Calculated properties

Crystal	Symmetry	System	Theory	Remark	Result	observed
KTaO3 (potassium tantalum oxide)	Pm-3m	applied [001]–[110] shear of +1.8%	LDA	-	orientationally averaged electronic relative permittivity εr,∞ 5.527; polarization-averaged long-wavelength refractive index 2.351	unstrained KTaO3 (Pm-3m): electronic permittivity 4.592; unstrained KTaO3 (cubic perovskite, Pm-3m): refractive index 2.24 (at 633 nm, 298 K)
Na3AuSe2 (sodium gold selenide)	R-3c	-	r²SCAN	without LO-TO splitting	maximum zone-center phonon frequency (no LO-TO splitting) 247 1/cm	-
CsRbHgTe (cesium rubidium mercury telluride)	I-4m2	-	r²SCAN	-	V/N 42.9 Å3/atom	-
δ-TaNO	-	-	GGA-PBEsol	-	ΔEf -1.96 eV per atom	-
tetragonal CHN	-	under 6 GPa	LDA	-	V/N 8.3 Å3/atom	-
Ag2CdGeSe2Te2	C2	-	r²SCAN	-	wavenumber of the lowest-lying optical phonon at the Brillouin zone centre (negative if imaginary) 27.92 1/cm	-
In2TeS	Pmn2_1	-	GGA-PBEsol	-	average distance between Te and its 3 nearest neighbours 2.851 Å	-
Co2SnGe2 (cobalt tin germanide)	P-3m1	-	HSE	-	calculated E_gap 0.00 eV	-
PtCo3 intermetallic	Pm-3m	-	EAM (force field)	-	polycrystalline longitudinal sound velocity 4.522 km s⁻¹; polycrystalline transverse sound velocity 2.049 km s⁻¹; Debye temperature derived from elastic moduli 301.6 K	-
CeZrPd2Sb2 (cerium zirconium palladium antimonide)	C2/m	under uniaxial strain of +3% in the [11-20] direction	r²SCAN	-	magnetic moment per atom 0.00 μ_B/atom	-
MgZnGa	P63/mmc	-	PET-OMat-S (machine-learned potential)	-	ΔEf -0.11 eV per atom	-
MgHg2S3	Cc	+2.4% uniaxial strain along [010]	HSE	-	calculated direct band gap 1.545 eV; strain energy Es 2.331 meV/atom; σ (uniaxial, tension positive) 1.263 GPa	-
Sc3Rb2CuO6	C2/m	-	HSE	-	average distance between Rb and its 2 nearest neighbours 2.577 Å	-
Mg6GeO8	Fm-3m	-	TPSS	-	V/N 10.0 Å3/atom	-
RbGeAs	P3m1	constrained to the KGeAs lattice	sX-LDA	-	calculated direct band gap 0.505 eV	-
MgScAgNi intermetallic	F-43m	-	GGA-PBEsol	without LO-TO splitting	maximum zone-center phonon frequency (no LO-TO splitting) 271 1/cm	-
BaSbBiO6	P312	-	AM05	-	ΔEf -1.53 eV per atom	-
LiSc2TaO6	R3	-	r²SCAN	-	ΔEf -3.37 eV per atom	-
Gd3CoSn	Pm-3m	-	r²SCAN	-	ΔEf -0.30 eV per atom	-
Sr2Li2CoO2S2	I4/mmm	-	PBEsol+SOC	-	magnetic moment per atom 0.21 μ_B/atom	-
Zn2Si (zinc silicide)	Fm-3m	biaxially strained by -1% in the (001) plane	HSE12s	-	wavenumber of the lowest-lying optical phonon at the Brillouin zone centre (negative if imaginary) 135.9 1/cm	-
Sc3AsS2	P-3m1	-	LDA	-	ΔEf -1.92 eV per atom	-
γ′-Ni3Al	Pm-3m	+3.6% biaxial strain in the (110) plane, other dimensions held	GGA-PBEsol	-	magnetic moment per atom 0.18 μ_B/atom	unstrained Ni3Al (Pm-3m): saturation moment per atom 0.0563 μB (magnetization measurement)
AgCuF6 (silver copper fluoride)	R-3	-	GGA-PBEsol	-	magnetic moment per atom 0.00 μ_B/atom	-
YFe2Ga2C (yttrium iron gallium carbide)	P4/mmm	biaxially strained by +3% in the (001) plane	optB88-vdW	-	calculated E_gap 0.00 eV	-
Y3LuGa4 intermetallic	Cm	-	SG4	-	V/N 22.8 Å3/atom	-
Ga5N2P3	R3m	-	r²SCAN	-	wavenumber of the lowest-lying optical phonon at the Brillouin zone centre (negative if imaginary) 62.29 1/cm	-
ZrIrZnIn intermetallic	F-43m	under uniaxial strain of +1% in the [110] direction	MS-B86bl	-	V/N 17.3 Å3/atom	-
RbNa2TaSe4 (rubidium sodium tantalum selenide)	I-42m	under 4 GPa	vdW-DF3-opt2	-	calculated E_gap 1.95 eV	-
Al2PAs	Pmc21	-	GGA-PBEsol	-	wavenumber of the lowest-lying optical phonon at the Brillouin zone centre (negative if imaginary) 70.00 1/cm; orientation-averaged phonon thermal conductivity at 300 K 37.34 W/(m·K); average lattice thermal conductivity of the isotopically pure crystal at 300 K 37.34 W/(m·K)	-
CaAuH3 (calcium gold hydride)	R3m	-	r²SCAN	-	calculated E_gap 0.71 eV	-
Rb3ClIBr	Imm2	-	r²SCAN	-	highest zone-center phonon frequency of the computed cell 120.4 1/cm; excess enthalpy over a mechanical mixture of Immm Rb3ClBr2 and Immm Rb3ClI2 5.553 meV/atom	-